When Ga2CuAsSe2 in I-4m2 is calculated with r2SCAN+D3(BJ), the cell volume per atom is 21.8 Å³/atom.

We ran PBEsol on BaAu2Si in Pmmn and found that its elastic Debye temperature θ<sub>D</sub> is 126.2 K.

When Ca<sub>2</sub>MgNP in P4/mmm, #123 is calculated with PBEsol, the single-crystal elastic constant C44 is 63.12 GPa, the VRH Poisson's ratio is 0.177, the isotropic aggregate V<sub>P</sub> is 7.654 km s⁻¹, the polycrystalline shear wave velocity is 4.795 km s⁻¹ and the elastic Debye temperature θ<sub>D</sub> is 596.2 K.

We ran HSE06 on CoSc<sub>4</sub> in I4/m, #87 (biaxial ε<sub>∥</sub> = -0.5%, (100) plane) and found that its mean density of states in a window of roughly ±0.2 eV centred on E<sub>F</sub> is 0.807 states/eV per atom, its strain energy per atom is 0.239 meV per atom and its mean in-plane stress (negative in compression) is -0.261 GPa.

We ran PBEsol on Hg<sub>2</sub>Mg<sub>2</sub>SSe<sub>3</sub> in P3m1, #156 (biaxial ε<sub>∥</sub> = -2%, (10-10) plane) and found that its cell volume per atom is 26.1 Å³/atom.

When SSeZr in P2<sub>1</sub>/m, #11 (biaxial ε<sub>∥</sub> = -0.75%, (100) plane) is calculated with HSE06+D3, the cell volume per atom is 24.4 Å³/atom.

We ran r2SCAN on Ba2Ca2SiGeTe8 in Pm and found that its frequency of the lowest Γ-point optical mode (negative values denote imaginary frequencies) is -47.10 cm-1.

When Au<sub>4</sub>NiPt<sub>3</sub> in R-3m, #166 is calculated with EAM (force field), the cell volume per atom is 15.4 Å³/atom.

When CdCuHgMgO<sub>4</sub> in Cm, #8 is calculated with PET-OMat-S (machine-learned potential), the cell volume per atom is 14.1 Å³/atom.

When Bi<sub>2</sub>CsKO<sub>4</sub> in C2, #5 is calculated with r2SCAN+D3(BJ), the electron band mass is 0.90 m_0.

When LiCdBiF6 in P3 is calculated with PBEsol, the formation enthalpy is -2.44 eV atom⁻¹.

When rhombohedral perovskite AlBiO<sub>3</sub> is calculated with DD-r2SCANH, the calculated band gap E<sub>g</sub> is 4.59 eV.

We ran HSE06 on HfNi<sub>3</sub>TiW in R3m, #160 and found that its isotropic aggregate V<sub>P</sub> is 5.002 km s⁻¹, its polycrystalline shear wave velocity is 2.420 km s⁻¹ and its elastic Debye temperature θ<sub>D</sub> is 334.9 K.

When BCoLaN in P4/nmm, #129 is calculated with r2SCAN, the K<sub>0</sub> is 173 GPa.

We ran rVV10 on SbPO2F6 in P-1 and found that its electron band mass is 0.98 m_0.

When L12 FePt<sub>3</sub> is calculated with HSE06 (remark: not the ground state), the frequency of the lowest Γ-point optical mode (negative values denote imaginary frequencies) is 114.2 cm-1.

We ran PET-MAD-S 1.6 (machine-learned potential) on Cl<sub>6</sub>In<sub>2</sub>PbSr in R3, #146 (remark: without LO-TO splitting) and found that its highest-frequency Γ mode without LO–TO splitting is 240 cm-1.

We ran rVV10 on Bi<sub>4</sub>GeTe<sub>7</sub> in P-3m1, #164 ([11-20] axis strained uniaxially by -1.6%) and found that its calculated band gap E<sub>g</sub> is 0.40 eV. In the lab, unstrained Bi4GeTe7 (P-3m1) shows a band gap of 0.21 eV (electrical resistivity).

We ran PBEsol on α-ruthenium tetraphosphide (remark: without LO-TO splitting) and found that its highest-frequency Γ mode without LO–TO splitting is 513 cm-1.

When K<sub>2</sub>O<sub>3</sub>Pd in C2/m, #12 is calculated with r2SCAN, the cell volume per atom is 14.0 Å³/atom.

We ran PBEsol on L21 Cu<sub>2</sub>MnSb and found that its cell volume per atom is 14.8 Å³/atom.

When Hf3TiIn in Imm2 is calculated with r2SCAN, the mean density of states in a window of roughly ±0.4 eV centred on E<sub>F</sub> is 0.990 states/eV per atom, the Γ-point frequency of the computational cell's topmost phonon branch is 217.5 cm-1 and the energy relative to the composition-weighted average of Ti<sub>4</sub>In and Hf<sub>4</sub>In in their Immm forms is 6.860 meV per atom.

When FeSi2 in Fm-3m is calculated with AM05, the mean density of states in a window of roughly ±0.2 eV centred on E<sub>F</sub> is 0.854 states/eV per atom and the ⟨v<sub>F</sub>⟩ is 4.162 10⁵ m/s.

We ran r2SCAN+D3(BJ) on HfS<sub>6</sub>Sn<sub>2</sub> in P-31m, #162 (remark: without LO-TO splitting) and found that its highest-frequency Γ mode without LO–TO splitting is 332 cm-1.